GGA-PBE predicts that Ga₃PAsBi (Imm2) (on the lattice of In3PAsBi) (remark: doubtful) has a D(E) averaged from about 0.2 eV below to about 0.2 eV above E_F of 0.105 states/eV per atom.
WC predicts that Sc₂In (P6₃/mmc) (-2.4% biaxial strain in the (10-10) plane) has a D(E) averaged from about 0.2 eV below to about 0.2 eV above E_F of 1.336 states/eV per atom, a strain energy per atom of 11.07 meV per atom and a ⟨σ_∥⟩ (tension positive) of -3.488 GPa.
r²SCAN predicts that Ti₂Ag (I4/mmm) (on the lattice of Zr2Ag) (remark: doubtful) has a D(E) averaged from about 0.2 eV below to about 0.2 eV above E_F of 0.607 states/eV per atom.
LDA (VWN) gives CoB (Pnma) (remark: doubtful) a D(E) averaged from about 0.2 eV below to about 0.2 eV above E_F of 0.170 states/eV per atom.
LDA gives ordered Ti₀.₅Zr₀.₅Te₂ (P2/m) (+2.4% uniaxial strain along [010], other dimensions held) (remark: doubtful) a D(E) averaged from about 0.2 eV below to about 0.2 eV above E_F of 0.379 states/eV per atom.
optB86b-vdW predicts that WPCl (P-6m2) (at 1 GPa) has a D(E) averaged from about 0.2 eV below to about 0.2 eV above E_F of 0.635 states/eV per atom.
GGA-PBEsol predicts that Ru₂NiCu (R3̄m) has a D(E) averaged from about 0.2 eV below to about 0.2 eV above E_F of 1.278 states/eV per atom, an average Fermi velocity of 3.159 10⁵ m/s, a directionally averaged bare plasma frequency of 6.582 eV, a ħω_p,ab of 7.385 eV, a free-carrier plasma energy in the c direction of 4.571 eV and a direction-averaged resistivity scaling figure of merit (ρ_0λ) of 5.364 10⁻¹⁶ Ω m².
LDA predicts that TaVRu2 (P4/mmm) has a D(E) averaged from about 0.2 eV below to about 0.2 eV above E_F of 0.985 states/eV per atom and an average Fermi velocity of 3.429 10⁵ m/s.
GGA-PBEsol predicts that HfSnSi (Fdd2) (at 1.5 GPa) has a D(E) averaged from about 0.2 eV below to about 0.2 eV above E_F of 0.340 states/eV per atom.
GGA-PBEsol gives HfCoNiSi₂ (I4̄m2) (+1.2% biaxial strain in the (001) plane) a D(E) averaged from about 0.2 eV below to about 0.2 eV above E_F of 0.794 states/eV per atom, a strain energy per atom of 2.861 meV per atom and a ⟨σ_∥⟩ (tension positive) of 2.872 GPa.
RPBE predicts that PbSi4CGe4 (Imm2) (+1% biaxial strain in the (001) plane) (remark: doubtful) has a D(E) averaged from about 0.2 eV below to about 0.2 eV above E_F of 0.123 states/eV per atom.
GGA-PBEsol gives NiSi₂ (Fm3̄m) (-1.2% biaxial strain in the (001) plane) a D(E) averaged from about 0.2 eV below to about 0.2 eV above E_F of 0.302 states/eV per atom and an average Fermi velocity of 6.702 10⁵ m/s.
SCAN predicts that hexagonal VB₂ has a D(E) averaged from about 0.2 eV below to about 0.2 eV above E_F of 0.381 states/eV per atom and an average Fermi velocity of 5.093 10⁵ m/s.
PBE+D3(BJ) predicts that ordered P₂S₁.₅Se₁.₅ (Cm) (+2.4% biaxial strain in the (001) plane) has a D(E) averaged from about 0.2 eV below to about 0.2 eV above E_F of 0.137 states/eV per atom, a strain energy per atom of 5.505 meV per atom and a ⟨σ_∥⟩ (tension positive) of 1.950 GPa.
LDA gives Cr₂PCl (R3m) (on the lattice of Mg2PCl) (remark: doubtful: it relaxed to a cell whose proportions differ from the given one's by over 8%) a D(E) averaged from about 0.2 eV below to about 0.2 eV above E_F of 0.446 states/eV per atom, an average Fermi velocity of 2.311 10⁵ m/s, a spin polarisation of the electronic states near the Fermi level of 90.76 % and a max. atomic spin moment m_s of 3.992 Bohr magnetons.
GGA-PBEsol gives NiFe (Fmmm) (+2% uniaxial strain along [100]) a D(E) averaged from about 0.2 eV below to about 0.2 eV above E_F of 0.942 states/eV per atom, a spin polarisation of the electronic states near the Fermi level of -54.11 %, a max. atomic spin moment m_s of 2.590 Bohr magnetons, a strain energy per atom of 3.120 meV per atom and a uniaxial stress σ (positive in tension) of 4.141 GPa. As measured, unstrained Fe0.5Ni0.5 (alloy, Fm-3m) has an ordered moment of 2.6 μB (for Fe, neutron diffraction and magnetometry).